Calculated properties

rhombohedral BiAs (R3m) | r2SCAN+rVV10 | energy above hull 0.0 meV/atom | formation energy with spin-orbit coupling 0.020 eV/atom
tetragonal V₃Pt₅ (P4/mmm) | DFT (r2SCAN) | energy above hull 26 meV/atom
monoclinic In₈Sn₂Bi (C2/m) | DFT (r2SCAN) | energy above hull 95 meV/atom
C15 SmRu₂ | DFT (r2SCAN) | energy above hull 23 meV/atom
trigonal TlMnPaO₆ (P312) | DFT (r2SCAN) | energy above hull 116 meV/atom
Pd4AgSn (C2/m) | DFT (r2SCAN) | energy above hull 54 meV/atom
orthorhombic In₅Bi (Cmmm) | DFT (r2SCAN) | energy above hull 72 meV/atom
PdIn4 (I4/mmm) | DFT (r2SCAN) | energy above hull 46 meV/atom
orthorhombic TiMnCo (Imma) | DFT (r2SCAN) | energy above hull 53 meV/atom
monoclinic Cs₂N₂F (C2/m) | r2SCAN+rVV10 | energy above hull 21 meV/atom | cohesive energy 3.73 eV/atom | density 4.13 g/cm³
tetragonal Sr₂NiPdN (P4/mmm) | DFT (r2SCAN) | energy above hull 51 meV/atom
orthorhombic CaIn₆Bi (Cmmm) | DFT (r2SCAN) | energy above hull 108 meV/atom
monoclinic Ba₂CoSbO₆ (C2/m) | r2SCAN+U | energy above hull 0.0 meV/atom | density 6.62 g/cm³ | formation energy with spin-orbit coupling -2.264 eV/atom
In6Ga5 (C2/m) | DFT (r2SCAN) | energy above hull 75 meV/atom
PbAu3O6 (C2/m) | DFT (r2SCAN) | energy above hull 49 meV/atom | cohesive energy 3.42 eV/atom | states at Fermi level 0.09 per eV per atom | unenhanced Sommerfeld coefficient 2.0 mJ/(mol K²) | density 10.07 g/cm³ | formation energy with spin-orbit coupling -0.400 eV/atom
Nb3SI3Br3Cl (P3m1) | r2SCAN+rVV10 | energy above hull 32 meV/atom